Calculated properties

When Ru_Co in FeCoSi (P-62m, No. 189) (1 of 9 replaced) is calculated with HSE, the electronic DOS in a window of about ±0.4 eV centered on the Fermi energy is 0.176 states/eV per atom, the degree of spin polarisation around E_F is 19.60 %, the total magnetization of the cell is 32 μ_B and the largest single-site spin moment (m_max) is 3.055 μ_B.
When K3N (P63/mcm) is calculated with rSCAN, the electronic DOS in a window of about ±0.4 eV centered on the Fermi energy is 0.808 states/eV per atom.
When a neutral Rh-on-Ni antisite in Rh3Ni (I4/mmm) (32-atom cell) is calculated with GGA-PBEsol, the electronic DOS in a window of about ±0.4 eV centered on the Fermi energy is 1.472 states/eV per atom, the total magnetization of the cell is 0.001 μ_B and the largest single-site spin moment (m_max) is 0.000 μ_B.
We ran r2SCAN+D3(BJ) on neutral S_i in Hf3PtS4Te4 (P2/m, No. 10) (supercell size: 24 atoms) and found that its electronic DOS in a window of about ±0.4 eV centered on the Fermi energy is 0.237 states/eV per atom.
We ran r²SCAN on Au_Ru (site 3 of 3) in Mo2Ru5 (R-3m, No. 166) (5% Au doping) and found that its electronic DOS in a window of about ±0.4 eV centered on the Fermi energy is 1.085 states/eV per atom.
We ran HSE on AuSnSb2 (I-42d) and found that its electronic DOS in a window of about ±0.4 eV centered on the Fermi energy is 0.401 states/eV per atom.
We ran HSE on Sc2LiAl2 (P4/mbm, No. 127) and found that its electronic DOS in a window of about ±0.4 eV centered on the Fermi energy is 0.562 states/eV per atom.
We ran GGA-PBEsol on neutral H_i in Ag2PO4 (I4/mmm, No. 139) (supercell size: 28 atoms) and found that its electronic DOS in a window of about ±0.4 eV centered on the Fermi energy is 0.355 states/eV per atom.
When Ba8AuIn2 (C2/m) is calculated with HSE12s, the electronic DOS in a window of about ±0.4 eV centered on the Fermi energy is 0.857 states/eV per atom.
When Si substituting for B (site 5 of 7) in B7N5P2 (R3m) (3.57% Si) is calculated with GFN1-xTB (tight binding), the electronic DOS in a window of about ±0.4 eV centered on the Fermi energy is 0.141 states/eV per atom.
When neutral Ir_Zr in Zr3IrCoNiAl3 (P3, No. 143) (supercell size: 27 atoms) is calculated with HSE, the electronic DOS in a window of about ±0.4 eV centered on the Fermi energy is 0.416 states/eV per atom.
When Ga_Ge (next to 4 Ir and 5 Ni) in IrNi3Ge2 (Pmc21, No. 26) (1 of 8 replaced) is calculated with HISS, the electronic DOS in a window of about ±0.4 eV centered on the Fermi energy is 0.244 states/eV per atom.
We ran SCAN+rVV10 on Ni4GeSi3 (Cmc21, No. 36) and found that its electronic DOS in a window of about ±0.4 eV centered on the Fermi energy is 0.276 states/eV per atom.
We ran GGA-PBEsol on Au_Pt in Mn2PtNi5 (Pbam, No. 55) (1 of 4 replaced) and found that its electronic DOS in a window of about ±0.4 eV centered on the Fermi energy is 1.067 states/eV per atom, its degree of spin polarisation around E_F is 15.81 %, its total magnetization of the cell is 37.08 μ_B and its largest single-site spin moment (m_max) is 3.230 μ_B.
When neutral V_Sn (site 6 of 6) in Sn6Ge5Si (P3m1, No. 156) (supercell size: 36 atoms) is calculated with HSE, the electronic DOS in a window of about ±0.4 eV centered on the Fermi energy is 0.170 states/eV per atom.
We ran LDA on Ir2CuNi (Pmm2, No. 25) and found that its electronic DOS in a window of about ±0.4 eV centered on the Fermi energy is 1.162 states/eV per atom.
When ScPt2Sn (P63/mmc, No. 194) is calculated with HSE12s, the electronic DOS in a window of about ±0.4 eV centered on the Fermi energy is 0.320 states/eV per atom.
When neutral V_Ir (next to 8 Al and 2 Cu) in Ir2PtCuAl8 (P422, No. 89) (supercell size: 24 atoms) is calculated with r²SCAN, the electronic DOS in a window of about ±0.4 eV centered on the Fermi energy is 0.375 states/eV per atom.
We ran GGA-PBEsol on Nb2CrFe3 (P63/mmc, No. 194) and found that its electronic DOS in a window of about ±0.4 eV centered on the Fermi energy is 1.352 states/eV per atom, its degree of spin polarisation around E_F is -11.34 %, its shear modulus (VRH average) is 99.60 GPa, its Hill-averaged Young's modulus is 263.5 GPa, its elastic modulus C11 is 401.9 GPa and its elastic modulus C12 is 191.1 GPa.
When Ca2NiAgC (P4/mmm, No. 123) is calculated with r²SCAN, the electronic DOS in a window of about ±0.4 eV centered on the Fermi energy is 0.357 states/eV per atom.
We ran r2SCAN+rVV10 on In_Mg in MgZn3Ga2 (Immm, No. 71) (1 of 6 replaced) and found that its electronic DOS in a window of about ±0.4 eV centered on the Fermi energy is 0.274 states/eV per atom.
We ran r²SCAN on Pt_Co (site 2 of 6) in Co6Pd (P-3m1, No. 164) (8.33% Pt doping) and found that its electronic DOS in a window of about ±0.4 eV centered on the Fermi energy is 0.848 states/eV per atom, its degree of spin polarisation around E_F is -67.89 %, its total magnetization of the cell is 20.8 μ_B and its largest single-site spin moment (m_max) is 2.096 μ_B.
When Ni4PdAlGa2 (P4/mmm, No. 123) is calculated with GGA-PBEsol, the electronic DOS in a window of about ±0.4 eV centered on the Fermi energy is 0.418 states/eV per atom and the formation energy referenced to the P4/mmm phases of Ni4PdAl3 and Ni4PdGa3 is -4.559 meV/atom.
When Ag_Pt (next to 3 Al, 3 Cu and 6 Pt) in Pt3Cu2Al2 (R3m, No. 160) (16.7% Ag doping) is calculated with WC, the electronic DOS in a window of about ±0.4 eV centered on the Fermi energy is 0.436 states/eV per atom.
We ran optB88-vdW on Si7C5Ge2 (Imm2, No. 44) and found that its electronic DOS in a window of about ±0.4 eV centered on the Fermi energy is 0.126 states/eV per atom.
When Cu2InBi2Se2O4 (I4/mmm, No. 139) is calculated with LDA, the electronic DOS in a window of about ±0.4 eV centered on the Fermi energy is 0.247 states/eV per atom.
When Ta substituting for Nb (next to 6 Nb, 5 Si and 4 Ti) in Ti5Nb5Si6 (Amm2) (1 in 10) is calculated with GGA-PBEsol, the electronic DOS in a window of about ±0.4 eV centered on the Fermi energy is 0.790 states/eV per atom.
When BaAl2Sn2 (I4/mmm, No. 139) is calculated with r²SCAN, the electronic DOS in a window of about ±0.4 eV centered on the Fermi energy is 0.311 states/eV per atom.
We ran r2SCAN+rVV10 on RhCo4 (P-6m2) and found that its electronic DOS in a window of about ±0.4 eV centered on the Fermi energy is 0.838 states/eV per atom, its degree of spin polarisation around E_F is -58.26 % and its largest single-site spin moment (m_max) is 2.098 μ_B.
When Cu_Zn (site 2 of 2) in Ti12AgZn3 (P4/mmm, No. 123) (1 of 6 replaced) is calculated with r²SCAN, the electronic DOS in a window of about ±0.4 eV centered on the Fermi energy is 1.261 states/eV per atom.
We ran GGA-PBEsol on Bi_Sc (next to 3 Si and 3 Te) in Sc8Si3Te4Se (R-3m, No. 166) (1 of 16 replaced) and found that its electronic DOS in a window of about ±0.4 eV centered on the Fermi energy is 0.338 states/eV per atom.
We ran rev-vdW-DF2 on Mg_Sc (3-fold site) in Sc3P (Pnma, No. 62) (1 of 24 replaced) and found that its electronic DOS in a window of about ±0.4 eV centered on the Fermi energy is 1.073 states/eV per atom.